formula, system, theory, carbon–tungsten bond distance in the defect center [Å], net integrated spin magnetization [μ_B]
2H-MoS₂, "W-C pair (W_{Mo}–C_{S}), 2H polytype, at the measured lattice, charge 0, Cs symmetry", r2SCAN, 2.017, 0